DFT results

DD-PBE0 on HSE06 geometries gives the complex formed by a Li-for-Mg substitution and a Li-for-Mg substitution (Li(Mg)–Li(Mg)) in periclase (MgO) (charge -1, spin 1/2, about C2v symmetry, nucleus: Mg with 6 O at 2.09 to 2.17 Å, 4.59 Å from the atom with the most spin, mean of 2 alike) (remark: HSE06, which gave the structure, may spread the hole too far; the isotropic part lacks core polarization) a ²⁵Mg Fermi contact term a_iso of 0.39 MHz and an anisotropic ²⁵Mg hyperfine coupling constant b (A∥ = a + 2b) of -0.12 MHz.